Q: What does r2SCAN+rVV10 give for wurtzite Al0.67Sc0.33N with Ga on 8.33% of the cation sites ((0001) film at -1% biaxial strain, one quasi-random Al28Sc16Ga4N48 cell, single domain) (remark: this method missed its lab check)?
A: The piezoelectric charge constant d33,f of a clamped film, perpendicular to the film plane is 8.78 pm/V.

Q: What does PBEsol give for Pca2₁ HfO2 with 6.25% Mg on cation sites, compensated by vacancies on 3.12% of O sites ((001) film at 0% biaxial strain, one quasi-random Hf30Mg2O62 cell, single domain, axis 1 the long one and 3 along the polarization as counted from fluorite) (remark: not checked against measurements)?
A: The piezoelectric charge constant d33,f of a clamped film, perpendicular to the film plane is -2.08 pm/V.

Q: What does r2SCAN give for wurtzite-structure AlN containing 16.7 at.% zinc and 16.7 at.% hafnium relative to total cations ((0001) film at -3% biaxial strain, one quasi-random Al32Zn8Hf8N48 cell, single domain) (remark: the same calculation in r2SCAN+rVV10 missed its lab check)?
A: The piezoelectric charge constant d33,f of a clamped film, perpendicular to the film plane is 3.85 pm/V.

Q: What does r2SCAN+rVV10 give for polar orthorhombic (Pca21) HfO2 with La on 12.5% of the cation sites and Ta on 12.5% of the cation sites (stress-free, one quasi-random Hf24La4Ta4O64 cell, single domain, axis 1 the long one and 3 along the polarization as counted from fluorite) (remark: not checked against measurements; the polar phase is strongly distorted)?
A: The d33,f with in-plane substrate clamping, along c is -10.67 pm/V.

Task: estimate the PBEsol result for wurtzite GaN containing 16.7 at.% lanthanum relative to total cations ((0001) film at -2% biaxial strain, one quasi-random Ga40La8N48 cell, single domain) (remark: the same calculation in r2SCAN+rVV10 missed its lab check).
Answer: piezoelectric charge constant d33,f of a clamped film, perpendicular to the film plane 2.28 pm/V

Q: What does PBEsol give for Ce-alloyed polar Pca2₁ HfO2 with Ce on 6.25% of cation sites ((001) film at -3% biaxial strain, one quasi-random Hf30Ce2O64 cell, single domain, axis 1 the long one and 3 along the polarization as counted from fluorite) (remark: not checked against measurements; functionals disagree widely)?
A: The piezoelectric charge constant d33,f of a clamped film, perpendicular to the film plane is -1.26 pm/V.

Q: What does r2SCAN+rVV10 give for Ti-alloyed polar Pca2₁ ZrO2 with Ti on 25% of cation sites (stress-free, one quasi-random Zr24Ti8O64 cell, single domain, axis 1 the long one and 3 along the polarization as counted from fluorite) (remark: not checked against measurements; functionals disagree widely)?
A: The d33,f with in-plane substrate clamping, along c is -12.82 pm/V.

Q: What does r2SCAN+rVV10 give for ZrO2 in space group Pca2₁ (No. 29) ((101) film at +1% biaxial strain, single domain, axis 1 the long one and 3 along the polarization as counted from fluorite) (remark: not checked against measurements)?
A: The piezoelectric charge constant d33,f of a clamped film, perpendicular to the film plane is -3.46 pm/V.

Task: estimate the PBEsol result for wurtzite-structure AlN containing 16.7 at.% calcium and 16.7 at.% titanium relative to total cations ((0001) film at -3% biaxial strain, one quasi-random Al32Ca8Ti8N48 cell, single domain) (remark: the same calculation in r2SCAN+rVV10 missed its lab check).
Answer: piezoelectric charge constant d33,f of a clamped film, perpendicular to the film plane 3.57 pm/V

Task: estimate the r2SCAN result for wurtzite GaN containing 16.7 at.% gadolinium relative to total cations ((0001) film at -1% biaxial strain, one quasi-random Ga40Gd8N48 cell, single domain) (remark: the same calculation in r2SCAN+rVV10 missed its lab check).
Answer: piezoelectric charge constant d33,f of a clamped film, perpendicular to the film plane 3.06 pm/V

Task: estimate the PBEsol result for polar orthorhombic (Pca21) HfO2 with uncompensated vacancies on 3.12% of the O sites ((001) film at +2% biaxial strain, Hf32O62 cell, single domain, axis 1 the long one and 3 along the polarization as counted from fluorite) (remark: not checked against measurements).
Answer: piezoelectric charge constant d33,f of a clamped film, perpendicular to the film plane -6.76 pm/V

Q: What does LDA give for polar orthorhombic (Pca21) HfO2 with Sr on 3.12% of the cation sites and compensating vacancies on 1.56% of the O sites ((111) film at -3% biaxial strain, one quasi-random Hf31SrO63 cell, single domain, axis 1 the long one and 3 along the polarization as counted from fluorite) (remark: not checked against measurements)?
A: The piezoelectric charge constant d33,f of a clamped film, perpendicular to the film plane is -3.97 pm/V.

Q: What does PBEsol give for Pca2₁ HfO2 with 6.25% La on cation sites, compensated by vacancies on 1.56% of O sites ((001) film at -1% biaxial strain, one quasi-random Hf30La2O63 cell, single domain, axis 1 the long one and 3 along the polarization as counted from fluorite) (remark: not checked against measurements)?
A: The piezoelectric charge constant d33,f of a clamped film, perpendicular to the film plane is -3.08 pm/V.

Q: What does r2SCAN give for Pca2₁ Hf0.5Zr0.5O2 with 12.5% Sb on cation sites, compensated by vacancies on 3.12% of O sites (stress-free, one quasi-random Hf14Zr14Sb4O62 cell, single domain, axis 1 the long one and 3 along the polarization as counted from fluorite) (remark: not checked against measurements; functionals disagree widely)?
A: The d33,f with in-plane substrate clamping, along c is -18.63 pm/V.

Q: What does PBEsol give for wurtzite Al0.67Sc0.33N with La on 8.33% of the cation sites ((0001) film at +2% biaxial strain, one quasi-random Al28Sc16La4N48 cell, single domain) (remark: the same calculation in r2SCAN+rVV10 missed its lab check)?
A: The piezoelectric charge constant d33,f of a clamped film, perpendicular to the film plane is 19.77 pm/V.

Task: estimate the PBEsol result for Pca2₁ HfO2 with 6.25% Ca on cation sites, compensated by vacancies on 3.12% of O sites ((111) film at 0% biaxial strain, one quasi-random Hf30Ca2O62 cell, single domain, axis 1 the long one and 3 along the polarization as counted from fluorite) (remark: not checked against measurements).
Answer: piezoelectric charge constant d33,f of a clamped film, perpendicular to the film plane -1.70 pm/V

Q: What does PBEsol give for Pca2₁ HfO2 with 6.25% Nd on cation sites, compensated by vacancies on 1.56% of O sites ((111) film at 0% biaxial strain, one quasi-random Hf30Nd2O63 cell, single domain, axis 1 the long one and 3 along the polarization as counted from fluorite) (remark: not checked against measurements)?
A: The piezoelectric charge constant d33,f of a clamped film, perpendicular to the film plane is -2.44 pm/V.

Q: What does r2SCAN+rVV10 give for polar orthorhombic (Pca21) ZrO2 with Y on 6.25% of the cation sites and Nb on 6.25% of the cation sites ((001) film at 0% biaxial strain, one quasi-random Zr28Y2Nb2O64 cell, single domain, axis 1 the long one and 3 along the polarization as counted from fluorite) (remark: not checked against measurements)?
A: The piezoelectric charge constant d33,f of a clamped film, perpendicular to the film plane is -4.81 pm/V.

Q: What does r2SCAN+rVV10 give for Hf0.5Zr0.5O2 in space group Pca2₁ (No. 29) ((111) film at +2% biaxial strain, one quasi-random Hf16Zr16O64 cell, single domain, axis 1 the long one and 3 along the polarization as counted from fluorite) (remark: not checked against measurements)?
A: The piezoelectric charge constant d33,f of a clamped film, perpendicular to the film plane is -1.32 pm/V.

Q: What does PBEsol give for wurtzite GaN with Ca on 8.33% of the cation sites and Zr on 8.33% of the cation sites ((0001) film at -2% biaxial strain, one quasi-random Ga40Ca4Zr4N48 cell, single domain) (remark: the same calculation in r2SCAN+rVV10 missed its lab check)?
A: The piezoelectric charge constant d33,f of a clamped film, perpendicular to the film plane is 2.30 pm/V.

Q: What does r2SCAN give for wurtzite GaN with Lu on 16.7% of the cation sites ((0001) film at -3% biaxial strain, one quasi-random Ga40Lu8N48 cell, single domain) (remark: the same calculation in r2SCAN+rVV10 missed its lab check)?
A: The piezoelectric charge constant d33,f of a clamped film, perpendicular to the film plane is 1.50 pm/V.

Task: estimate the r2SCAN result for wurtzite Al0.75Sc0.25N with La on 8.33% of the cation sites ((0001) film at +3% biaxial strain, one quasi-random Al32Sc12La4N48 cell, single domain) (remark: the same calculation in r2SCAN+rVV10 missed its lab check).
Answer: piezoelectric charge constant d33,f of a clamped film, perpendicular to the film plane 16.92 pm/V

Q: What does PBEsol give for N-doped Pca2₁ ZrO2 with N substituting on 3.12% of the anion sublattice and compensating O vacancies on 1.56% of O sites ((111) film at -2% biaxial strain, Zr32O61N2 cell, single domain, axis 1 the long one and 3 along the polarization as counted from fluorite) (remark: not checked against measurements)?
A: The piezoelectric charge constant d33,f of a clamped film, perpendicular to the film plane is -3.20 pm/V.

Q: What does LDA give for wurtzite GaN containing 8.33 at.% lutetium relative to total cations ((0001) film at 0% biaxial strain, one quasi-random Ga44Lu4N48 cell, single domain) (remark: the same calculation in r2SCAN+rVV10 missed its lab check)?
A: The piezoelectric charge constant d33,f of a clamped film, perpendicular to the film plane is 3.03 pm/V.

Task: estimate the r2SCAN+rVV10 result for wurtzite-structure AlN containing 16.7 at.% magnesium and 16.7 at.% zirconium relative to total cations ((0001) film at -3% biaxial strain, one quasi-random Al32Mg8Zr8N48 cell, single domain) (remark: this method missed its lab check).
Answer: piezoelectric charge constant d33,f of a clamped film, perpendicular to the film plane 5.09 pm/V

Q: What does r2SCAN give for wurtzite AlN containing 16.7 at.% indium relative to total cations ((0001) film at -2% biaxial strain, one quasi-random Al40In8N48 cell, single domain) (remark: the same calculation in r2SCAN+rVV10 missed its lab check)?
A: The piezoelectric charge constant d33,f of a clamped film, perpendicular to the film plane is 2.47 pm/V.

Q: What does r2SCAN give for Hf0.5Zr0.5O2 with molybdenum on 12.5% of its cation sites and charge-compensating vacancies on 6.25% of its cation sites, in the polar orthorhombic Pca2_1 phase (stress-free, one quasi-random Zr14Hf12Mo4O64 cell, single domain, axis 1 the long one and 3 along the polarization as counted from fluorite) (remark: not checked against measurements; the polar phase is strongly distorted; functionals disagree widely)?
A: The d33,f with in-plane substrate clamping, along c is -4.72 pm/V.

Task: estimate the r2SCAN+rVV10 result for Pca2₁ ZrO2 with 3.12% Ca on cation sites, compensated by vacancies on 1.56% of O sites ((111) film at +3% biaxial strain, one quasi-random Zr31CaO63 cell, single domain, axis 1 the long one and 3 along the polarization as counted from fluorite) (remark: not checked against measurements).
Answer: piezoelectric charge constant d33,f of a clamped film, perpendicular to the film plane 5.53 pm/V

Q: What does r2SCAN+rVV10 give for Pca2₁ HfO2 with 6.25% Sr on cation sites, compensated by vacancies on 3.12% of O sites ((001) film at -2% biaxial strain, one quasi-random Hf30Sr2O62 cell, single domain, axis 1 the long one and 3 along the polarization as counted from fluorite) (remark: not checked against measurements)?
A: The piezoelectric charge constant d33,f of a clamped film, perpendicular to the film plane is -2.53 pm/V.

Task: estimate the LDA result for Pca2₁ HfO2 with 6.25% Y on cation sites, compensated by vacancies on 1.56% of O sites ((001) film at +3% biaxial strain, one quasi-random Hf30Y2O63 cell, single domain, axis 1 the long one and 3 along the polarization as counted from fluorite) (remark: not checked against measurements).
Answer: piezoelectric charge constant d33,f of a clamped film, perpendicular to the film plane -6.85 pm/V

Q: What does LDA give for Pca2₁ ZrO2 with 6.25% Al on cation sites, compensated by vacancies on 1.56% of O sites ((111) film at +2% biaxial strain, one quasi-random Zr30Al2O63 cell, single domain, axis 1 the long one and 3 along the polarization as counted from fluorite) (remark: not checked against measurements; functionals disagree widely)?
A: The piezoelectric charge constant d33,f of a clamped film, perpendicular to the film plane is 2.34 pm/V.

Q: What does LDA give for Hf0.5Zr0.5O2, polar orthorhombic Pca21 structure, O sublattice 3.12% vacant with no charge compensation ((111) film at +2% biaxial strain, one quasi-random Hf16Zr16O62 cell, single domain, axis 1 the long one and 3 along the polarization as counted from fluorite) (remark: not checked against measurements)?
A: The piezoelectric charge constant d33,f of a clamped film, perpendicular to the film plane is -1.19 pm/V.